* H₂ adsorbed on amine-functionalized monoclinic HfO₂(001) with bridging NH₂ and bridging OH at 3.8 and 3.8 per nm², respectively, coverage 0.95 per nm², intact: r²SCAN+rVV10 (remark: the surface is metastable, as it has a lower form) surface deformation energy 0.00 eV, E_def(adsorbate) 0.00 eV, interaction term of the adsorption energy, with adsorbate and surface in their deformed geometries -0.13 eV, nonlocal dispersion contribution to the adsorption energy -0.06 eV, change in zero-point energy upon adsorption 0.08 eV, highest-frequency harmonic mode of the adsorbate 4312 cm⁻¹